{"compound": "TaCoP", "space_group": "Pnma", "method": "DFT-r2SCAN", "EFG V_zz (Ta) [×10²¹ V/m²]": -8.77, "Ta-site field-gradient asymmetry parameter": 0.93, "absolute value of the nuclear quadrupole coupling constant of tantalum [MHz]": 673, "max. NQR freq. (Ta) [MHz]": 131, "EFG V_zz (Co) [×10²¹ V/m²]": 1.67, "Co-site field-gradient asymmetry parameter": 0.54}
{"compound": "intermetallic Zr₅Ga", "space_group": "Cmmm", "method": "DFT-r2SCAN", "EFG V_zz (Ga) [×10²¹ V/m²]": 2.35, "Ga-site field-gradient asymmetry parameter": 0.15, "absolute value of the nuclear quadrupole coupling constant of gallium [MHz]": 9.71, "max. NQR freq. (Ga) [MHz]": 4.87}
{"compound": "RbTl2AgBr4", "space_group": "Cmcm", "method": "r2SCAN+rVV10", "EFG V_zz (Rb) [×10²¹ V/m²]": -1.11, "Rb-site field-gradient asymmetry parameter": 0.09, "absolute value of the nuclear quadrupole coupling constant of rubidium [MHz]": 3.58, "max. NQR freq. (Rb) [MHz]": 1.79, "EFG V_zz (Tl) [×10²¹ V/m²]": 2.63, "Tl-site field-gradient asymmetry parameter": 0.79}
{"compound": "K2USn2S6", "space_group": "C2/m", "method": "r2SCAN+rVV10", "EFG V_zz (K) [×10²¹ V/m²]": -1.35, "K-site field-gradient asymmetry parameter": 0.57, "absolute value of the nuclear quadrupole coupling constant of potassium [MHz]": 1.97, "max. NQR freq. (K) [MHz]": 1.04, "EFG V_zz (Sn) [×10²¹ V/m²]": 2.37, "Sn-site field-gradient asymmetry parameter": 0.34}
{"compound": "TlCaLaBr6", "space_group": "P-31c", "method": "r2SCAN+rVV10", "EFG V_zz (Tl) [×10²¹ V/m²]": 1.76, "Tl-site field-gradient asymmetry parameter": 0.00, "EFG V_zz (Ca) [×10²¹ V/m²]": 0.00, "EFG V_zz (La) [×10²¹ V/m²]": 1.55, "La-site field-gradient asymmetry parameter": 0.00, "absolute value of the nuclear quadrupole coupling constant of lanthanum [MHz]": 7.71}
{"compound": "La2PdZrS5", "space_group": "Cmc21", "method": "DFT-r2SCAN", "EFG V_zz (Zr) [×10²¹ V/m²]": -7.04, "Zr-site field-gradient asymmetry parameter": 0.70, "absolute value of the nuclear quadrupole coupling constant of zirconium [MHz]": 30.0, "max. NQR freq. (Zr) [MHz]": 8.33}
{"compound": "praseodymium magnesium carbide (Pr₆Mg₂₃C)", "space_group": "Fm3̄m", "method": "DFT-r2SCAN", "EFG V_zz (C) [×10²¹ V/m²]": 0.00}
{"compound": "Sr2NiMoO6", "space_group": "P21/c", "method": "r2SCAN+U", "EFG V_zz (Sr) [×10²¹ V/m²]": -2.63, "Sr-site field-gradient asymmetry parameter": 0.31, "absolute value of the nuclear quadrupole coupling constant of strontium [MHz]": 19.4, "max. NQR freq. (Sr) [MHz]": 3.21, "EFG V_zz (Ni) [×10²¹ V/m²]": -0.114, "Ni-site field-gradient asymmetry parameter": 0.47}
{"compound": "Rh6Ir2Zn", "space_group": "C2/m", "method": "DFT-r2SCAN", "EFG V_zz (Zn) [×10²¹ V/m²]": 0.60, "Zn-site field-gradient asymmetry parameter": 0.81, "absolute value of the nuclear quadrupole coupling constant of zinc [MHz]": 1.77, "max. NQR freq. (Zn) [MHz]": 0.483}
{"compound": "Ra2LaCu2TaO8", "space_group": "P4/mmm", "method": "r2SCAN+U", "EFG V_zz (Cu) [×10²¹ V/m²]": -11.4, "Cu-site field-gradient asymmetry parameter": 0.00, "absolute value of the nuclear quadrupole coupling constant of copper [MHz]": 60.6, "max. NQR freq. (Cu) [MHz]": 30.3, "EFG V_zz (Ta) [×10²¹ V/m²]": -22.2, "Ta-site field-gradient asymmetry parameter": 0.00}
{"compound": "Sc₆Si₂AsSe₃", "space_group": "C2/m", "method": "DFT-r2SCAN", "EFG V_zz (Si) [×10²¹ V/m²]": -0.33, "Si-site field-gradient asymmetry parameter": 0.50, "EFG V_zz (As) [×10²¹ V/m²]": 0.31, "As-site field-gradient asymmetry parameter": 0.15, "absolute value of the nuclear quadrupole coupling constant of arsenic [MHz]": 2.37, "max. NQR freq. (As) [MHz]": 1.19}
{"compound": "copper tin sulfide (CuSn₄S₈)", "space_group": "F4̄3m", "method": "DFT-r2SCAN", "EFG V_zz (Cu) [×10²¹ V/m²]": 0.00, "EFG V_zz (Sn) [×10²¹ V/m²]": -1.04, "Sn-site field-gradient asymmetry parameter": 0.00}
{"compound": "SrCaAsBr", "space_group": "R3m", "method": "r2SCAN+rVV10", "EFG V_zz (Sr) [×10²¹ V/m²]": 2.70, "Sr-site field-gradient asymmetry parameter": 0.00, "absolute value of the nuclear quadrupole coupling constant of strontium [MHz]": 19.9, "max. NQR freq. (Sr) [MHz]": 3.32, "EFG V_zz (Ca) [×10²¹ V/m²]": 2.29, "Ca-site field-gradient asymmetry parameter": 0.00}
{"compound": "La₂Pt₄AsP₃", "space_group": "P4̄m2", "method": "DFT-r2SCAN", "EFG V_zz (La) [×10²¹ V/m²]": -2.47, "La-site field-gradient asymmetry parameter": 0.11, "absolute value of the nuclear quadrupole coupling constant of lanthanum [MHz]": 12.3, "max. NQR freq. (La) [MHz]": 2.64, "EFG V_zz (As) [×10²¹ V/m²]": -7.07, "As-site field-gradient asymmetry parameter": 0.00}
{"compound": "intermetallic Ca₂ScPd₉", "space_group": "P4/mmm", "method": "DFT-r2SCAN", "EFG V_zz (Ca) [×10²¹ V/m²]": -0.03, "EFG V_zz (Sc) [×10²¹ V/m²]": -0.17, "Sc-site field-gradient asymmetry parameter": 0.00, "absolute value of the nuclear quadrupole coupling constant of scandium [MHz]": 0.880, "max. NQR freq. (Sc) [MHz]": 0.189}
{"compound": "Ti₄ZnC₂S", "space_group": "P6̄m2", "method": "DFT-r2SCAN", "EFG V_zz (Zn) [×10²¹ V/m²]": -10.4, "Zn-site field-gradient asymmetry parameter": 0.00, "absolute value of the nuclear quadrupole coupling constant of zinc [MHz]": 30.6, "max. NQR freq. (Zn) [MHz]": 9.17, "EFG V_zz (C) [×10²¹ V/m²]": 0.27, "C-site field-gradient asymmetry parameter": 0.00}